formula	space group	system	theory	remark	result
Si(100)-(2×1) with two F atoms per dimer, one at each end	-	N atom (in C9H17N2Zr; bonded to 2 C and Zr; one of 2 alike) of reacted ZrCp(NMe2)3 (split into C9H17FN2Zr (with F from the slab, on F) and C2H6N (on Si)), coverage = 0.85/nm2	HSE06 ΔSCF on r²SCAN+rVV10 geometries	not checked against measurements; other products may be lower	N 1s BE shift relative to the average over 3 N atoms with 2 C and one Zr neighbor in free ZrCp(NMe2)3 molecules 0.39 eV
MgO	Fm-3m	B on Mg's site next to N on O's site, charge 0, atom: N with 1 B at 1.41 Å and 5 Mg at 2.12 to 2.28 Å, part of the defect	HSE06 ΔSCF on r²SCAN geometries	such values missed their lab check	N 1s binding energy minus that of nitrogen substituting for oxygen in charge state -1 2.42 eV
c-BN	-	Mg_B–H_i, charge -2, atom: N with 3 B at 1.46 to 1.52 Å and 1 Mg at 1.85 Å, 1.9 Å from the defect	HSE06 ΔSCF on r²SCAN geometries	such values missed their lab check	N 1s core-level shift relative to the perfect crystal -3.18 eV
hexagonal GaN	-	In_Ga–F_i, charge -1, atom: N with 3 Ga at 1.87 to 1.99 Å, 1 In at 2.13 Å and 1 F at 2.33 Å, 2.1 Å from the defect	r²SCAN ΔSCF	such values missed their lab check	N 1s core-level shift relative to the perfect crystal -0.96 eV; N 1s initial-state CLS vs. defect-free bulk -0.90 eV; screening contribution to the N 1s binding-energy shift with respect to the pristine crystal -0.06 eV
hydroxylated wurtzite ZnO(0001) with a bridging OH density of 5.6 × 10¹⁴ cm⁻²	-	N atom (bonded to H and 2 C, and to Zn of the surface; donating an H bond to O) of intact adsorbed HNMe2, coverage = 0.92/nm2	r²SCAN ΔSCF on r²SCAN+rVV10 geometries	not checked against measurements; the slab has an unscreened polarization field; a bond of the surface opens	ΔE_B(N 1s) vs. gas-phase HNMe2 N bonded to H and 2 C -1.52 eV; initial-state part of the N 1s shift (relative to N bonded to H and 2 C in gaseous HNMe2) 0.39 eV; final-state (screening) part of the N 1s shift (relative to N bonded to H and 2 C in gaseous HNMe2) -1.91 eV
(0001) surface of 4H-SiC with every top-layer Si atom terminated by a single OH	-	N atom (in C6H18N3Ti; bonded to 2 C and Ti; one of 3 alike) of the adsorbed product of the step O-H* + Ti(NMe2)4 → O-Ti(NMe2)3* + HNMe2, coverage = 1.02/nm2	HSE06 ΔSCF on r²SCAN+rVV10 geometries	not checked against measurements; an idealized termination; the product may have lower forms	N 1s core-electron binding energy shift ΔCEBE relative to N with 2 C and Ti as bonded neighbours in Ti(NMe2)4 vapour -0.03 eV
clean NiSi(010) (Pnma setting, b the shortest axis)	-	N atom (bonded to H and 2 C, and to Si of the surface) of intact adsorbed pyrrole, coverage = 0.89/nm2	PBEsol ΔSCF on r²SCAN+rVV10 geometries	not checked against measurements; the thin slab distorts; the surface is metastable, as it has a lower form	core-level N 1s binding-energy shift (relative to N bonded to H and 2 C in gaseous pyrrole, after adding the adsorbate-free surface's work function) -0.87 eV
bare Co(0001)	-	N atom (bonded to N) of intact adsorbed N2, coverage 1.19 per nm²	r²SCAN ΔSCF on r²SCAN+rVV10 geometries	not checked against measurements	N 1s XPS BE shift (ref. N bonded to N in N2 gas, adsorbate-free surface WF added) -6.05 eV; ΔBE_initial(N 1s) vs N bonded to N in gas-phase N2 (adsorbate-free surface WF added) 0.01 eV; N 1s binding-energy shift due to final-state effects (relative to N bonded to N in N2 gas, with the adsorbate-free surface's work function added) -6.06 eV
polar-oriented Al0.25Ga0.75N with SiO2 overlayers	-	N atom (bonded to 1 Al at 1.83 Å and 3 Ga at 1.96 to 2.06 Å; 2.8 Å from the defect's centre; 1.2 Å into the Al0.25Ga0.75N from the interface at the metal face (0001) of Al0.25Ga0.75N) at a Ga dangling bond (backed by three N) with added F (charge 0; 0.2 Å into the Al0.25Ga0.75N from the interface at the metal face (0001) of Al0.25Ga0.75N) in a stack	HSE06 ΔSCF	atoms' shifts narrowly missed their lab check; one small model of the interface	N 1s core-level shift relative to the mean binding energy inside defect-free Al0.25Ga0.75N 0.49 eV
clean amorphous Al2O3 surface	-	N atom (bonded to 2 H and C, and to Al of the surface) of intact adsorbed aniline, coverage = 0.90/nm2	HSE06 ΔSCF on r²SCAN+rVV10 geometries	not checked against measurements; one small patch, and a learned potential made the glass	N 1s core-electron binding energy shift ΔCEBE relative to N with 2 H and C as bonded neighbours in aniline vapour 2.01 eV
A-La2O3	-	N_O–Si_La, charge 0, on the O site with 4 La at 2.37 to 2.45 Å, atom: N with 1 Si at 1.71 Å and 3 La at 2.50 to 2.62 Å, part of the defect	HSE06 ΔSCF on r²SCAN geometries	such values missed their lab check	N 1s binding energy minus that of nitrogen substituting for oxygen in charge state -1 0.76 eV
polar-oriented Al0.25Ga0.75N with Si3N4 overlayers	-	N atom (bonded to 3 Si at 1.64 to 1.70 Å; 4.6 Å from the defect's centre; 3.7 Å into the amorphous Si3N4 from the interface at the N face (000-1) of Al0.25Ga0.75N) at an N vacancy (charge +1; 0.8 Å into the Al0.25Ga0.75N from the interface at the N face (000-1) of Al0.25Ga0.75N) in a stack	r²SCAN ΔSCF on HSE06 geometries	atoms' shifts narrowly missed their lab check; one small model of the interface; includes this model's interface dipole	N 1s core-level shift relative to the mean binding energy inside defect-free Al0.25Ga0.75N 0.05 eV
clean, distorted cubic TaN(100) surface	-	N atom (bonded to 2 C and Sn, and to Ta of the surface; one of 2 alike) of intact adsorbed Sn(NMe2)4, coverage = 0.65/nm2	PBEsol ΔSCF on r²SCAN+rVV10 geometries	not checked against measurements; the thin slab distorts; the surface is metastable, as it has a lower form; the slab is probably too thin, so it may be 0.4 eV off; at best metastable, as a reacted form is lower	Fermi-referenced nitrogen 1s binding energy plus the adsorbate-free surface's work function, minus the 1s binding energy of nitrogen bonded to 2 C and Sn in gaseous Sn(NMe2)4 -0.51 eV
m-HfO2	-	N_O–Nb_Hf, charge 0, on the O site with 4 Hf at 2.14 to 2.25 Å, atom: N with 1 Nb at 1.94 Å and 3 Hf at 2.19 to 2.27 Å, part of the defect	HSE06 ΔSCF on r²SCAN geometries	such values missed their lab check	N 1s binding energy minus that of nitrogen substituting for oxygen in charge state -1 0.79 eV
(2×2)-O/Ru(0001) (0.25 ML, hcp hollow)	-	N atom (bonded to H, C and Si; donating an H bond to O; one of 2 alike) of intact adsorbed SiH2(NHtBu)2, coverage = 0.57/nm2	PBEsol ΔSCF on r²SCAN+rVV10 geometries	not checked against measurements; at best metastable, as a reacted form is lower	core-level N 1s binding-energy shift (relative to N bonded to H, C and Si in gaseous SiH2(NHtBu)2, after adding the adsorbate-free surface's work function) -0.50 eV
SiO2 on the polar faces of GaN	-	N atom (bonded to 4 Ga at 1.93 to 1.95 Å; 3.1 Å from the defect's centre; 1.4 Å into the GaN from the interface at the Ga face (0001) of GaN) at an N vacancy (charge +1; 3.9 Å into the GaN from the interface at the Ga face (0001) of GaN) in a stack	PBEsol ΔSCF on HSE06 geometries	atoms' shifts narrowly missed their lab check; one small model of the interface	N 1s CLS vs. the same atom with the defect absent 0.36 eV; initial-state contribution to the N 1s core-level shift relative to the same atom without the defect 0.51 eV; final-state relaxation contribution to the N 1s BE shift vs. the same atom with no defect -0.15 eV